DFT results

MACE-MPA-0 (machine-learned potential) predicts that B substituting for C in Ta4GaAlC2 in P-6m2 (1 in 8) has an energy of substitution of 0.27 eV.

HLE17 gives VO2 in I41/amd a net magnetization of 0.33 μB per atom.

HSE predicts that the (100) surface of TiVO3 in P21/m (9.1 Å film) has a computed band gap of 0.00 eV.

HISS gives Zr2TiN (11-20) in P63/mmc (d_slab = 7.9 Å) a work function of 3.03 eV.

r²SCAN gives ordered Cd0.5Hg0.5Te (110) in I-42d (d_slab = 13.8 Å) a computed direct gap E_g,dir of 1.022 eV.

PET-MAD-S 1.6 (machine-learned potential) predicts that Al4N3P (11-20) in P3m1 (d_slab = 6.5 Å) has a surface energy σ of 1.20 J/m^2.

LAK gives WS2O in P6/mmm a DOS within ~0.4 eV of E_F of 0.327 states/eV per atom.

GGA-PBEsol gives neutral Ag on the Ir site in IrAg2Zn5 in C2/m (32 atoms/cell) a DOS within ~0.4 eV of E_F of 0.290 states/eV per atom.

PET-OMat-S (machine-learned potential) predicts that a neutral Se-site vacancy (site 3 of 3) in WSe6ICl6 in P-1 (28-atom supercell, elemental reference states) (remark: doubtful: it includes the strain energy of another functional's geometry) has a formation enthalpy of 0.15 eV.

r²SCAN predicts that a substitutional Si impurity at the Al site (site 2 of 5) in Ga3Al5P5As3 in Cm (Si doping level: 20%) (remark: doubtful) has a computed maximum bandgap in the neighbourhood of the Fermi energy of 0.845 eV.

HISS gives Zr6RuTe2 in P31m a DOS within ~0.4 eV of E_F of 0.511 states/eV per atom.

GGA-PBEsol predicts that a substitutional Bi impurity at the Zr site in BaZrO3 in I4/mcm (substituted fraction x = 1/8) (remark: doubtful) has a net μ_spin per cell of 0.110 μB and a maximum spin magnetic moment on a single atom of 0.018 μB.

GGA-PBEsol gives the neutral H interstitial in Mg2ZnO3 in P-3m1 (24 atoms/cell) (remark: doubtful) a net μ_spin per cell of 0.124 μB and a maximum spin magnetic moment on a single atom of 0.018 μB.

LDA predicts that a neutral In-site vacancy in SrIn2N2 in P63/mmc (40 atoms/cell) has a net μ_spin per cell of 1.001 μB and a maximum spin magnetic moment on a single atom of 0.223 μB.

r2SCANh gives neutral Mg on the Zn site in Mg2ZnSb2 in P3m1 (45 atoms/cell) (remark: doubtful) a computed maximum bandgap in the neighbourhood of the Fermi energy of 0.640 eV and a computed E_LUMO − E_HOMO of 0.640 eV.

PBE0 gives a neutral Se vacancy (site 2 of 3) in Ba2Se3S in P1 (36-atom cell) a computed maximum bandgap in the neighbourhood of the Fermi energy of 2.788 eV and a computed E_LUMO − E_HOMO of 2.788 eV.

r2SCAN+rVV10 predicts that Ca4Au3Sb in I4/mmm (remark: doubtful) has a DOS within ~0.4 eV of E_F of 0.425 states/eV per atom.

vdW-DF-C09 predicts that ordered Cd0.8Zn0.2O (11-20) in R3m (d_slab = 3.5 Å) (remark: doubtful: it includes the strain energy of another functional's geometry) has a surface energy σ of 0.89 J/m^2.

r²SCAN gives Zr2Sn in I4/mmm (remark: doubtful: the average over energy may be far from the value at the Fermi level itself, and can even change the other way) a DOS within ~0.4 eV of E_F of 0.697 states/eV per atom.

r²SCAN gives Hf3RhS6 (11-20) in R-3 (d_slab = 9.1 Å) a surface energy σ of 0.72 J/m^2.

GGA-PBEsol predicts that a substitutional W impurity at the Nb site in Sc2NbSi2 in P4/mbm (substituted fraction x = 1/6) has a DOS within ~0.4 eV of E_F of 0.756 states/eV per atom.

r2SCAN+D3(BJ) gives a free-standing 2D crystal of In5GaTeSe5 in Cm (layer number N = 1) (remark: doubtful) an ionization potential of 5.93 eV.

r2SCAN+D3(BJ) gives the (11-20) surface of TiV2C2 in R-3m (10.3 Å film) a work function of 3.49 eV.

GGA-PBEsol gives RuCoNi in I4mm an E_f of 0.13 eV atom⁻¹.

LDA gives Mn3V3Si2 in Pn-3m a DOS within ~0.4 eV of E_F of 1.323 states/eV per atom, a spin polarization near the Fermi level of 21.60 % and a maximum spin magnetic moment on a single atom of 0.801 μB.

r²SCAN gives SrNiCu2 (11-20) in R-3m (d_slab = 8.2 Å) a work function of 3.41 eV.

MACE-MPA-0 (machine-learned potential) predicts that Ta2RuFe3 (10-10) in P63/mmc (d_slab = 8.2 Å) has a surface energy σ of 2.48 J/m^2.

LDA predicts that Fe12CoNiPt2 in I4/mmm (remark: doubtful: it includes the strain energy of another functional's geometry) has an E_f of 0.07 eV atom⁻¹.

GGA-PBEsol gives a (010)-oriented film of Nb3Ru (slab thickness ca. 9 Å, Miller indices {110} in the underlying cubic lattice, Ta substitution at the outermost Nb positions) a work function of 4.67 eV.

GGA-PBEsol gives Cr substituting for Co in CoPtF6 in R-3 (1 in 4) a net μ_spin per cell of 11 μB and a maximum spin magnetic moment on a single atom of 2.593 μB.

MACE-MPA-0 (machine-learned potential) predicts that a neutral Sc-site vacancy (site 3 of 4) in Sc4HfTiO10 in Cm (48-atom supercell, elemental reference states) has a formation enthalpy of 12.10 eV.

r2SCAN+SOC gives the (110) surface of Heusler ZrNi2Ga in Fm-3m (8.5 Å film) a DOS within ~0.2 eV of E_F of 0.562 states/eV per atom.